Simulation summary

Q: What does DFT (PBE) give for Mg₃ZnO₄ [Cmmm] (uniaxially strained by -0.8% along [010])?
A: The strain energy is 0.402 meV/atom and the uniaxial stress (+ tensile, − compressive) is -1.527 GPa.

Q: What does PET-OMat-S (machine-learned potential) give for TiSi2O6 [C222] (+4.5% shear strain between [001] and [100])?
A: The strain energy is 2.239 meV/atom and the shear stress is 1.160 GPa.